First-principles data

PBEsol run on Fe2Si in P-62m, hexagonal, (10-10) slab, 22.2 Å thick finished: electron work function = 4.88 eV
HSE06 run on ordered In0.8Al0.2P0.4Sb0.6 in Cm, monoclinic, (010) slab, 8.7 Å thick finished: γ_surf = 0.46 J/m²
mTASK run on ordered Mg0.5Hg0.25Zn0.25Te in P3m1, trigonal, neutral V_Zn defect, periodic cell with 32 atoms (remark: doubtful: the moment doesn't fit the electron count, so bands are partly filled on this k-mesh) finished: total spin magnetic moment of the cell = 1.786 μ_B, largest on-site spin moment = 0.333 μ_B
SOGGA run on LiGaSi2O6 in C2/c, monoclinic, Bi_Si defect, substitution level 1/8 finished: calculated largest gap near EF = 2.643 eV, calculated energy gap between occupied and unoccupied states = 0.289 eV
r2SCAN run on HfRh6Al5 in C2/m, monoclinic finished: density of electronic states g(E) within roughly 0.4 eV on either side of the Fermi level = 0.382 states/eV per atom
r2SCAN run on Sr6Zn5Al in P2/m, monoclinic, Sn_Al defect, substitution level 1/4 finished: lattice parameter along the a axis = 5.489 Å, b-axis lattice constant = 7.883 Å, unit-cell parameter c = 8.690 Å, avg. dopant–NN distance (14 neighbors) = 3.627 Å, relative change in volume per atom = 0.374 %
PBEsol run on ScSbO4 in P2_1/c, monoclinic finished: lowest zone-center optical phonon frequency (negative if imaginary) = 112.9 cm⁻¹
HISS run on Li2O in Fm-3m, (311) surface, 18.0 Å film (remark: doubtful: it includes the strain energy of another functional's geometry) finished: γ_surf = 1.64 J/m²
HSE06 run on Sr4MnSnO8 in P4/mmm, tetragonal, P_O defect (next to 1 Sn), substitution level 1/16 (remark: not the ground state; doubtful: the run may have ended in a false, metastable or unconverged electronic or spin state) finished: total spin magnetic moment of the cell = 5.889 μ_B, largest on-site spin moment = 2.859 μ_B
MS1 run on K2CuSb in Cmcm, orthorhombic finished: calculated largest gap near EF = 1.318 eV, calculated energy gap between occupied and unoccupied states = 1.318 eV
r2SCAN+SOC run on L12 TiRh3, Ca_Rh defect, substitution level 1/24 (remark: doubtful: it includes the strain energy of another functional's geometry) finished: substitution energy E_sub = 2.22 eV
B3LYP run on ordered Ba1.5Sr0.5InGaO5 in P1, triclinic (remark: doubtful: it includes the strain energy of another functional's geometry) finished: ΔH_mix relative to Ba2InGaO5 (Ima2) and Sr2InGaO5 (Ima2) = 2.297 meV/atom
r2SCAN run on Rb2PdP2 in Cmcm, orthorhombic, (100) slab, 13.0 Å thick finished: γ_surf = 0.37 J/m²
AM05 run on A15 Nb3Al in Pm-3n, cubic finished: density of electronic states g(E) within roughly 0.4 eV on either side of the Fermi level = 1.290 states/eV per atom
HSE06 run on Zr3Ru2Si4 in C2/m, monoclinic, (010) slab, 8.0 Å thick finished: density of electronic states g(E) within roughly 0.2 eV on either side of the Fermi level = 0.443 states/eV per atom
HSE06 run on BaPd2Ge in P6_3/mmc, hexagonal, (11-20) slab, 10.9 Å thick (remark: doubtful) finished: density of electronic states g(E) within roughly 0.2 eV on either side of the Fermi level = 0.543 states/eV per atom
WC run on InAl2Sb3 in Cc finished: calculated band gap = 0.84 eV
r2SCAN run on TlI3 in Pnma, (010) surface, 15.5 Å film finished: E_vac − E_VBM = 6.25 eV
r2SCAN run on CrN2 in P-6m2, hexagonal, (11-20) slab, 8.0 Å thick (remark: doubtful) finished: γ_surf = 2.47 J/m²
PBEsol+DMFT run on PtPdAuGa in P4mm finished: highest long-lived on-site d-electron moment in the paramagnetic (PM) phase = 0.021 μ_B, largest instantaneous d-electron local moment = 0.692 μ_B, quasiparticle mass enhancement = 1.008
r2SCAN run on NiAg7Au4In4 in P-43m finished: formation energy = -0.05 eV atom⁻¹
r2SCAN run on ordered In0.5Al0.5P0.5Sb0.5 in R3m, rhombohedral, (11-20) slab, 4.2 Å thick finished: electron affinity (EA) = 3.60 eV
HSE06+D3(BJ) run on SnPtSe4 in P-3m1, trigonal, neutral V_Pt defect, periodic cell with 48 atoms finished: calculated largest gap near EF = 0.273 eV, calculated energy gap between occupied and unoccupied states = 0.273 eV
r2SCAN run on K3Sb2 in C2/c, monoclinic finished: minimum interatomic distance = 2.798 Å